Calculated properties

According to r²SCAN, In7Mg5La (space group #44) has a wavelength (dip in reflectance) of 630 nm and a reflectance (dip in reflectance) of 74 %.
At the r²SCAN level, In6Pd4Ba (space group #121) shows a wavelength (dip in reflectance) of 700 nm and a reflectance (dip in reflectance) of 55 %.
According to r²SCAN, AlPtIrMn (space group #119) has a wavelength (dip in reflectance) of 700 nm and a reflectance (dip in reflectance) of 52 %.
At the r²SCAN level, AuPd2Hf (space group #123) shows a wavelength (dip in reflectance) of 520 nm and a reflectance (dip in reflectance) of 44 %.
At the r²SCAN level, YCu3Ga4 (space group P4/mmm) shows a wavelength (dip in reflectance) of 560 nm and a reflectance (dip in reflectance) of 56 %.
At the r²SCAN level, Au2PtBa4 (space group #12) shows a wavelength (dip in reflectance) of 460 nm and a reflectance (dip in reflectance) of 14 %.
At the r²SCAN level, Al4RhBa (space group #51) shows a wavelength (dip in reflectance) of 610 nm and a reflectance (dip in reflectance) of 47 %.
At the r²SCAN level, GaZn5 (space group #65) shows a wavelength (dip in reflectance) of 500 nm and a reflectance (dip in reflectance) of 77 %.
According to r²SCAN, Zr3ScY2N6 (space group #12) has a wavelength (dip in reflectance) of 490 nm and a reflectance (dip in reflectance) of 2 %.
At the r²SCAN level, HoZn3 (space group Pnma) shows a wavelength (dip in reflectance) of 480 nm and a reflectance (dip in reflectance) of 53 %.
According to r²SCAN+rVV10, Pt3Y8Te4S (space group #166) has a wavelength (dip in reflectance) of 670 nm and a reflectance (dip in reflectance) of 19 %.
According to r²SCAN, YGaAl (space group C2/m) has a wavelength (dip in reflectance) of 650 nm and a reflectance (dip in reflectance) of 48 %.